First-principles data

* Si3N4-on-silicon system with (111) substrate orientation, Si atom (bonded to 4 N at 1.62 to 1.88 Å; 5.7 Å into the amorphous Si3N4 from the interface) in a stack: PBEsol ΔSCF on HSE06 geometries (remark: atoms' shifts narrowly missed their lab check; one small model of the interface; the frozen core made Si's shifts 12% too large in test molecules; includes this model's interface dipole) core-level shift (CLS) of Si 2p from its mean binding energy at interior sites of the silicon layer 2.69 eV, initial-state component of the Si 2p chemical shift from the mean peak position inside the silicon 1.34 eV, Si 2p final-state shift vs. the mean BE inside the Si layer 1.35 eV
* β-Ga2O3 (C2/m), Ge on Ga's site, tetrahedral Ga site, charge +1: r²SCAN Ge–O distance to the 3 nearest O neighbors 1.78 Å, Ge–O bond-stretching force constant (3 nearest O neighbours) 20.1 eV/Å², 4th shortest Ge–O interatomic distance 1.79 Å, bond-stretching force constant k between Ge and its 4th closest O atom 17.8 eV/Å²
* Na3B20 (#65), after r2SCAN structural relaxation, unit cell with c < a < b: PBEsol + Boltzmann transport with a constant mean free path (remark: not checked against measurements) orbital contribution to the transverse MR ratio (3-axis avg., B·λ = 100 T·nm) 1.8 %, orbital contribution to the transverse MR ratio (3-axis avg., B·λ = 1000 T·nm) 45 %, orbital contribution to the longitudinal magnetoresistance at Bλ = 100 T nm, averaged over x, y and z 0.43 %, orbital contribution to the longitudinal magnetoresistance at Bλ = 1000 T nm, averaged over x, y and z 8.1 %
* the reaction SiH3I* → SiH3* + I* on Si-terminated NbSi2(10-12): RPBE//rev-vdW-DF2 (remark: it probably has a faster way to split; the reactant is unbound in this method, so this means little) reaction barrier measured from the adsorbed reactant 0.32 eV